According to PBE0-D3(BJ) on r2SCAN+rVV10 geometries, the reaction Si-O + HBr → Si-Br + H-O of one molecule with one Si-O bond in La2Si2O7 in non-crystalline form (one typical bond, r = 1.66 Å, θ(Si–O–Si) = 118°, nearest neighbors of attacked Si: 4 O, of leaving O: 2 Si) (remark: barely checked against measurements; a learned potential made the glass; other bonds change too; probably about 0.2 eV too low, to judge by coupled cluster on molecules; the search is unsure in glasses with a metal; the highest of 3 saddles; a higher saddle may lie on the way) has a transition-state energy (relative to the free gas and the empty glass) of 1.61 eV.